First-principles data

At the r2SCAN meta-GGA level, the Pt interstitial (Ptᵢ) in wurtzite AlN (space group P6₃mc) (neutral) shows a smallest eigenvalue of the on-site force-constant matrix of Pt of 5.0 eV/Å², an on-site force constant of Pt along the intermediate principal axis of 17.7 eV/Å² and an on-site force constant of Pt along the stiffest direction of 46.1 eV/Å².